With ωB97X-D3(BJ), we obtain for the gas-phase protolysis Cu(dmap)2 + CH3OH → Cu(CH3O)(dmap) + Hdmap (Hdmap: 1-dimethylamino-2-propanol, dmap: 1-dimethylamino-2-propoxide) a length of the first reactant's copper–oxygen bond undergoing reaction of 1.88 Å, a Mayer bond order of the first reactant's reacting copper–oxygen bond of 1.17, a Hirshfeld partial charge on the Cu atom of the first reactant of 0.57 e, a length of the hydrogen–oxygen bond that reacts in the second reactant of 0.96 Å and a BO_Mayer(H–O) of the reacting bond in reactant 2 of 0.98.
Calculations on the gas-phase protolysis Cu(acac)2 + (CH3)2NNH2 → Cu(CH3N(CH3)NH)(acac) + Hacac (Hacac: acetylacetone (enol), acac: acetylacetonate) with ωB97X-D3(BJ) yield a length of the first reactant's copper–oxygen bond undergoing reaction of 1.92 Å, a Mayer bond order of the first reactant's reacting copper–oxygen bond of 1.16, a Hirshfeld partial charge on the Cu atom of the first reactant of 0.65 e, a length of the hydrogen–nitrogen bond that reacts in the second reactant of 1.01 Å and a BO_Mayer(H–N) of the reacting bond in reactant 2 of 0.99.